Crystal	Space group	System	Theory	Remark	Result
Cu3Au-type TiIr₃	-	substitutional Zr impurity at the Ti site (ZrTi), site fraction 1/8	r²SCAN	-	energy of substitution 0.08 eV
Ag₃PO₄	R3c	substitutional Ge impurity at the P site (GeP), site fraction 1/8	r²SCAN	-	energy of substitution 3.84 eV
HfSn₄S₉Se	Cm	2D sheet, number of layers: 1	MACE-MPA-0 (machine-learned potential)	doubtful: it includes the strain energy of another functional's geometry	E_f -0.58 eV/atom
CoFe	Pm-3m	(110)-oriented surface, slab thickness = 4.0 Å	GGA-PBEsol	-	surface energy per unit area 2.58 J/m2
KCd₂Zn₂As₃	R-3m	-	r²SCAN	-	cell parameter a 4.233 Å; cell length c 37.77 Å
VMo4Si10	I4/mmm	-	LDA	-	average DOS within approximately ±0.4 eV of the Fermi level 0.218 states/eV per atom
TiAl₂Cl₈	C2/c	neutral Al antisite on the Ti site (AlTi), 44-atom supercell	r²SCAN+D3(BJ)	-	total spin moment per cell 7 μ_B; maximum local spin moment 1.640 μ_B
Pt₃In₈Ga	Pm-3m	neutral In antisite on the Pt site (InPt), 24-atom supercell	r²SCAN	-	average outward displacement of the defect's nearest neighbors 0.152 Å; maximum host-atom displacement Δr_max 0.152 Å